At the r2SCAN meta-GGA level, Ca$_3$Cs$_4$H$_{10}$ in I4/mmm, tetragonal shows a net magnetization of 0.00 μB/atom.

At the r2SCAN meta-GGA level, scheelite-type ZnSrF$_4$ shows a net magnetization of 0.00 μB/atom.

At the r2SCAN+rVV10 level, Os$_6$Pa$_2$B in Fm$\bar{3}$m, cubic shows a net magnetization of 0.00 μB/atom.

At the r2SCAN meta-GGA level, PdBaGe in P2$_1$3, cubic shows a net magnetization of 0.00 μB/atom.

At the r2SCAN+U+rVV10 level, Ni$_3$LiNa$_2$O$_6$ in P$\bar{1}$, triclinic shows a net magnetization of 0.00 μB/atom.

At the r2SCAN meta-GGA level, TlPdY in P$\bar{6}$2m, hexagonal shows a net magnetization of 0.00 μB/atom.

At the r2SCAN meta-GGA level, NbTi$_2$O$_6$ in Cmmm, orthorhombic shows a net magnetization of 0.06 μB/atom.

At the r2SCAN+U level, W$_{16}$BiSr$_7$O$_{48}$ in P1, triclinic (remark: the magnetic order is undecided) shows a net magnetization of 0.24 μB/atom.

According to r2SCAN meta-GGA, AgGe$_{15}$Te$_8$Se$_8$ in P1, triclinic has a net magnetization of 0.00 μB/atom.

At the r2SCAN meta-GGA level, LuSi$_2$ in I4/mmm, tetragonal (remark: the magnetic order is undecided) shows a net magnetization of 0.08 μB/atom.

According to r2SCAN meta-GGA, Sc$_2$Si$_2$O$_7$ in P$\bar{1}$, triclinic has a net magnetization of 0.00 μB/atom.

According to r2SCAN+rVV10, WTaO$_5$ in C2/c, monoclinic has a net magnetization of 0.00 μB/atom.